Computed values

r2SCAN gives Na$_3$AsSe$_3$ (space group P2$_1$3, no. 198) a net magnetic moment μ of 0.00 Bohr magnetons per atom. HSE06 gives ordered Mg$_{0.25}$Hg$_{0.75}$Te (space group P$\bar{4}$3m, no. 215) a calculated electronic band gap of 0.77 eV. r2SCAN predicts that Hf$_4$AlC$_2$ (space group Cmcm, no. 63) has a compression modulus of 168 GPa. r2SCAN predicts that the (0001) surface of La3CuSiSe7 (space group P63) (remark: may be polar) has a γ$_{surf}$ of 0.67 J m⁻². r2SCAN predicts that the B2 ScIr(111) surface has a WF of 3.79 eV. r2SCAN+rVV10 gives SrIn2O4 (space group Pnma) a net magnetic moment μ of 0.00 Bohr magnetons per atom. r2SCAN predicts that the Sc$_2$Ta$_3$Ge$_4$(100) surface (space group P2$_1$/c, no. 14) has a WF of 4.80 eV. HSE06 predicts that Ba2Mg(PO4)2 (space group P21/c) has a calculated electronic band gap of 6.50 eV. r2SCAN predicts that La2CoSn4 (space group Amm2) has a compression modulus of 59 GPa. r2SCAN+U gives SrBiVO$_5$ (space group P$\bar{1}$, no. 2) an O vacancy formation energy E$_{vac}$ at the surface of 3.70 eV. a search for surface states (r2SCAN) gives Zn$_2$GeSiAs$_4$ (space group I$\bar{4}$, no. 82) (remark: may differ on a face or cut of like energy) a calculated intrusion of empty surface bands into the bulk gap of 0.44 eV, a calculated energy by which filled surface states extend into the bandgap of 0.00 eV and a calculated energy range of the band gap covered by surface states of 0.44 eV. r2SCAN predicts that TiIn$_{31}$P$_{32}$ (space group P$\bar{4}$3m, no. 215) has a volume of 25.7 A^3/atom. r2SCAN predicts that cubic disodium molybdate has a net magnetic moment μ of 0.00 Bohr magnetons per atom. r2SCAN predicts that Ca$_2$AlO$_3$Br (space group P4/nmm, no. 129) has a compression modulus of 46 GPa. r2SCAN gives the SrMgCu$_4$(111) surface (space group F$\bar{4}$3m, no. 216) a γ$_{surf}$ of 0.83 J m⁻². r2SCAN gives Pd$_8$Al$_{21}$ (space group I4$_1$/a, no. 88) a net magnetic moment μ of 0.00 Bohr magnetons per atom.